| Formula | Symmetry | Theory | Width of hyperbolic range [eV] | Mean interband ε2 from 800 to 2500 nm |
|---|---|---|---|---|
| Mg4TiPt5 | P4/mmm | DFT (r2SCAN) | 0.00 | 44 |
| Y2Au4GaAl3 | P-4m2 | DFT (r2SCAN) | 0.00 | 29 |
| Mg3NiRh2Zn3 | P-62m | DFT (r2SCAN) | 0.00 | 40 |
| SrPdAl5 | P4/mmm | DFT (r2SCAN) | 0.00 | 26 |
| Mg2CuZn2 | Cmc2_1 | DFT (r2SCAN) | 0.00 | 66 |
| Ag7S5 | C2/m | DFT (r2SCAN) | 0.39 | 19 |
| Ca4Ga2Al | R-3m | DFT (r2SCAN) | 0.00 | 31 |
| Ca3LaIr8 | P3m1 | DFT (r2SCAN) | 0.00 | 45 |